Calculated properties

crystal & space group & system & functional & result \\
\hline
MnNiCu2 & I4/mmm & - & hybrid DFT (HSE06) & near-Fermi-level density of states (DOS, window half-width ≈ 0.2 eV) 0.188 states/eV per atom; spin polarization near E$_{F}$ 6.30 %; max. atomic spin moment m$_{s}$ 4.029 Bohr magnetons \\
AlB2-type MoB$_{2}$ & - & (11-20) slab, 6.0 Å film & optB86b-vdW & near-Fermi-level density of states (DOS, window half-width ≈ 0.2 eV) 0.519 states/eV per atom \\
In2 Te1 & - & thin (110)-oriented layer, about 12 Å thick, with Ag for the outermost In & rMS-RPBEl & near-Fermi-level density of states (DOS, window half-width ≈ 0.2 eV) 0.173 states/eV per atom \\
Au3 Co2 Ti3 & P-62m, No. 189 & (10-10) slab, 5.9 Å film & DFT-PBEsol & near-Fermi-level density of states (DOS, window half-width ≈ 0.2 eV) 1.090 states/eV per atom \\